When a (11-20)-oriented InAl2 surface (space group No. 164) (7.5 Å slab) is calculated with WC (remark: doubtful), the density of states within about 0.2 eV of the Fermi energy is 0.444 states/eV per atom. We ran hybrid DFT (HSE06) on a (010)-oriented InTeS surface (space group No. 63) (13.8 Å slab) and found that its vacuum work function is 6.3 eV. When a (100)-oriented LaBiTe surface (space group No. 62) (4.0 Å slab) is calculated with PET-OMAD-S (machine-learned potential), the γ_surf is 0.8 J m⁻². We ran DFT (PBEsol) on PdAu4Sn (space group No. 2) and found that its V/N is 17 A^3/atom.